DFT results

r2SCAN meta-GGA run on BN (F-43m), Ga migration by the interstitial mechanism, zinc-blende, charge +1 finished: three-dimensional migration energy = 5.37 eV
r2SCAN on a learned potential's paths run on high-pressure delta-V₂O₅, oxygen vacancy hopping, ion charge: -2, path: the easiest finished: activation energy for migration = 0.91 eV
r2SCAN on a learned potential's paths run on Ti6O (P-31c), O migration by the vacancy mechanism, path: the easiest finished: activation energy for migration = 2.51 eV
HSE06 hybrid DFT run on GeO2 (P42/mnm), N migration by the vacancy mechanism, rutile, on O's site, paired with a vacancy of O, charge +1 finished: three-dimensional migration energy = 2.62 eV, maximum E_saddle among steps that move the dopant = 2.62 eV
HSE06 hybrid DFT run on SiC, Au migration by the interstitial mechanism, 3C, charge +1 (remark: this method missed its lab check) finished: three-dimensional diffusion barrier = 1.85 eV
HSE06 hybrid DFT run on zinc-blende GaP, zirconium diffusing interstitially, charge state 0, unpaired electrons: 2 finished: three-dimensional diffusion barrier = 1.53 eV
RPA+ on r2SCAN's orbitals run on InGaAs2, Be migration by the interstitial mechanism, ordered zinc-blende, charge +2 finished: migration barrier in the (0 0 1) plane = 0.96 eV
RPA+ on HSE06's orbitals run on orthorhombic YF₃, hydrogen diffusing interstitially, charge state +1 (remark: this method missed its lab check) finished: migration barrier in the (0 1 0) plane = 0.38 eV
r2SCAN meta-GGA run on TiO2, Sn migration by the interstitial mechanism, anatase, charge +4 (remark: In r2SCAN a form with the displaced host atom further from the guest, or the host further rearranged, lies up to 0.2 eV below the lowest compact form; this method missed its lab check) finished: three-dimensional diffusion barrier = 1.48 eV
r2SCAN meta-GGA run on Al2O3, Mo migration by the interstitial mechanism, corundum, charge +2, unpaired electrons: 2 (remark: 1 of the search's elastic bands or relaxations gave no result, which could hide a lower path; this method missed its lab check) finished: diffusion barrier along [0 0 1] = 3.48 eV
r2SCAN on a learned potential's paths run on tetragonal Sn₃Ge (P-4m2, No. 115), tin diffusing interstitially, path: the easiest finished: activation energy for migration = 0.60 eV
r2SCAN meta-GGA run on SiO2 (P3221), S migration by the vacancy mechanism, α-quartz, on O's site, paired with a vacancy of O, charge 0 (remark: At the highest saddle the closed shell isn't the lowest electronic state) finished: migration energy barrier along the [0 0 1] direction = 5.04 eV, maximum E_saddle among steps that move the dopant = 4.12 eV, upper limit on E_mig for 3D diffusion = 5.31 eV
r2SCAN meta-GGA run on rutile SnO₂ (P4₂/mnm, No. 136), aluminum diffusing interstitially, charge state +3 finished: migration energy barrier along the [0 0 1] direction = 0.25 eV, upper limit on E_mig for 3D diffusion = 2.68 eV
r2SCAN on a learned potential's paths run on Cu2MgSiS4 (Pmn21), Cu migration by the vacancy mechanism, charge: 1, path: the easiest finished: activation energy for migration = 0.85 eV
HSE06 hybrid DFT run on zinc-blende ZnTe (F-43m, No. 216), hafnium diffusing interstitially, charge state +1, unpaired electrons: 3 (remark: The search reached its limit of time before it had tried every likely hop, so a lower path is likelier than usual; If the spin changes on the way, to 1 unpaired electrons, the barrier in r2SCAN could be as low as 0.99 eV) finished: three-dimensional migration energy = 1.76 eV
CCSD(T) embedded in RPA+ run on β-Si₃N₄, gallium diffusing interstitially, charge state +1 (remark: In this method r2SCAN's two structures are level within 0.03 eV, so they probably aren't its own minimum and saddle, and its own barrier may be higher; this method missed its lab check) finished: diffusion barrier along [0 0 1] = 0.04 eV
r2SCAN on a learned potential's paths run on orthorhombic ZrCa₂O₄ (Pbam, No. 55), oxygen vacancy hopping, ion charge: -2, path: the easiest finished: activation energy for migration = 1.00 eV
r2SCAN+U on a learned potential's paths run on MgFe2PdO6 (R3), O migration by the vacancy mechanism, charge: -2, path: the easiest finished: activation energy for migration = 1.18 eV
RPA+ on HSE06's orbitals run on bulk 2H-WSe₂, manganese diffusing interstitially, charge state +2, unpaired electrons: 5 (remark: this method missed its lab check) finished: migration barrier in the (0 0 1) plane = 0.87 eV
RPA+ on r2SCAN's orbitals run on zinc-blende InP, helium diffusing interstitially, charge state 0 finished: three-dimensional diffusion barrier = 0.54 eV
RPA+ on r2SCAN's orbitals run on bulk 2H-WS₂, boron diffusing interstitially, charge state -1 (remark: r2SCAN's gap at that k-point is only 0.46 eV in one structure, and the RPA is unsure at small gaps; this method missed its lab check) finished: migration barrier in the (0 0 1) plane = 1.46 eV
CCSD(T) embedded in RPA+ run on fluorite-type CaF₂, boron diffusing interstitially, charge state -1, unpaired electrons: 2 (remark: this method missed its lab check) finished: three-dimensional diffusion barrier = 0.97 eV
r2SCAN meta-GGA run on diamond-cubic C, boron diffusing interstitially, charge state -1, unpaired electrons: 2 finished: three-dimensional diffusion barrier = 4.01 eV
HSE06 hybrid DFT run on tetragonal SnO (P4/nmm, No. 129), arsenic diffusing interstitially, charge state -1 finished: migration barrier in the (0 0 1) plane = 0.97 eV